Calculated properties

[r2SCAN] ScZrP (P3̄m1): largest atomic magnetic moment = 0.20 μ_B, saturation magnetic polarisation J_s = 0.06 T, absolute spin polarisation at the Fermi level = 58 %, energy by which FM order is favored over the best competing order = 1.8 meV per magnetic atom
[r2SCAN] Li₂Ho₃F₁₁ (P1) (remark: 4f moments left out): magnetic moment = 0.0 μ_B/atom
[r2SCAN] Ac2O2Te (P-3m1): magnetic moment = 0.0 μ_B/atom
[r2SCAN+U] MnFe2O4 (I-42d): largest atomic magnetic moment = 4.01 μ_B, saturation magnetic polarisation J_s = 0.00 T, energy by which FM order is favored over the best competing order = -257.6 meV per magnetic atom; vs observed: MnFe2O4 (Fd-3m): saturation magnetisation 0.48 T (polycrystal, 298 K); MnFe2O4 (spinel, Fd-3m): ordered moment 4.6 μB (for Mn, 4.2 K, tetrahedral A site, neutron diffraction)
[PBE] GeTa₂O₇ (Cc): computed band-gap energy = 3.4 eV
[r2SCAN] Na₂UO₄ (Cmmm): magnetic moment = 0.0 μ_B/atom
[r2SCAN] CsRu(PO₄)₂ (P3̄): computed minimum vertical gap between the valence and conduction bands = 1.04 eV
[r2SCAN] FePdPt (P4/mmm): atomic volume = 14 Å³/atom
[r2SCAN+rVV10] HBO₂ (P1): magnetic moment = 0.0 μ_B/atom
[r2SCAN+U] AgUVO₆ (P2₁/c): magnetic moment = 0.0 μ_B/atom
[r2SCAN+rVV10] BaMg₂Te₃ (Cmcm): magnetic moment = 0.0 μ_B/atom
[r2SCAN+rVV10] SnI₃ (R3): ΔH_f = -0.4 eV per atom
[r2SCAN] Fe8CoGa (P4/m): largest atomic magnetic moment = 2.82 μ_B, saturation magnetic polarisation J_s = 2.24 T, absolute spin polarisation at the Fermi level = 28 %, energy by which FM order is favored over the best competing order = 156 meV per magnetic atom
[r2SCAN] Ta₂Fe (I4/mcm), no spin: atomic volume = 15 Å³/atom
[DD-r2SCANH with spin-orbit coupling] Th(AsO4)Cl (C2/m): computed band-gap energy = 7.2 eV
[r2SCAN+U] CoFe4Al3O12 (R3): atomic volume = 9 Å³/atom
[r2SCAN+U] Cs₂LiCeI₆ (Fm3̄m): ρ_calc = 4.29 g/cm3, E_hull (compound itself excluded from the hull) = 8 meV atom⁻¹
[r2SCAN] Tl₃(BF₄)F₂ (P4̄2₁m): atomic volume = 20 Å³/atom
[PBE] Ba₂OsH₆ (Fm3̄m): ΔH_f = -0.5 eV per atom
[r2SCAN] La₂Ni₅H₈ (P31m): magnetic moment = 0.0 μ_B/atom
[r2SCAN+U] Ba₃AgCoFeO₈ (P3m1) (remark: the magnetic order is undecided): magnetic moment = 0.6 μ_B/atom
[r2SCAN] La3Ni2O7 (I4/mmm): magnetic moment = 0.0 μ_B/atom
[r2SCAN] PdSn2 (I41/acd): magnetic moment = 0.0 μ_B/atom
[r2SCAN] Sc4Ru7SiAs5 (P4/nmm): ρ_calc = 8.12 g/cm3, E_hull (compound itself excluded from the hull) = 29 meV atom⁻¹, cohesive energy E_c = 5.52 eV per atom, DOS at E_F = 0.34 per eV per atom